compound, space group, theory, result
TiWSi, Pnma, r²SCAN, "signed spin polarisation of the current (majority +, minority −) 0.00 %; lowest plasma frequency ωp along any direction 2.71 eV; ωp (maximum over directions) 3.63 eV; ρ0λ 19.4 10⁻¹⁶ Ω m²; (ρλ)_min (best transport axis) 15.4 10⁻¹⁶ Ω m²; resistivity–mean free path product along the least favorable axis 25.3 10⁻¹⁶ Ω m²"
trigonal In₂AuPd, P3̄m1, r2SCAN+rVV10, formation enthalpy -0.40 eV per atom